{"formula": "amorphous SiBCN with 8% H (modelled as Si28B24N54C8H10)", "case": "reaction B-N + NH3 → B-NH2 + H-N of one molecule with one B-N bond, at one 1.51 Å bond picked for a low product, with the attacked B bonded to 3 N, and the leaving N to 1 B and 2 Si at angles of 96° and 105° to the bond, with the molecule beside it, before it reacts", "xc": "r2SCAN+rVV10", "remark": "the glass is a bond-switching model", "interatomic distance from the attacked B center to the leaving-group N [Å]": 1.51, "B–N distance (attacked atom to the molecule's N) [Å]": 5.50, "distance between the attacking molecule's nitrogen and the transferring hydrogen [Å]": 1.02, "internuclear distance r from the migrating H to the leaving-group N [Å]": 7.34}